First-principles data

Q: What does PET-OMat-S (machine-learned potential) give for Ca2Pt6Si (C2/m) (remark: without LO-TO splitting)?
A: The highest zone-center phonon is 402 cm⁻¹.

Q: What does r²SCAN give for Ti₂N₂S (No. 36) (remark: without LO-TO splitting)?
A: The highest zone-center phonon is 787 cm⁻¹.

Task: estimate the PET-OMAD-S (machine-learned potential) result for BeZn₂SSe₂ (No. 44) (remark: without LO-TO splitting).
Answer: highest zone-center phonon 525 cm⁻¹

Task: estimate the MACE-MPA-0+D3(BJ) (machine-learned potential) result for Bi₂LaInO₆ (No. 146) (remark: without LO-TO splitting).
Answer: highest zone-center phonon 521 cm⁻¹

Q: What does PET-OMAD-S (machine-learned potential) give for CaAg₂SnSe₄ (No. 121) (remark: without LO-TO splitting)?
A: The highest zone-center phonon is 226 cm⁻¹.

Q: What does PET-OMat-S (machine-learned potential) give for Cu₂HgSiSSe₃ (No. 8) (remark: without LO-TO splitting)?
A: The highest zone-center phonon is 443 cm⁻¹.

Task: estimate the r²SCAN result for gamma-ZrH (P42/mmc) (+0.8% biaxial strain in the (001) plane) (remark: without LO-TO splitting).
Answer: highest zone-center phonon 1311 cm⁻¹

Task: estimate the rVV10 result for C34H28N4 (C2/m) (at 1.5 GPa) (remark: without LO-TO splitting).
Answer: highest zone-center phonon 3171 cm⁻¹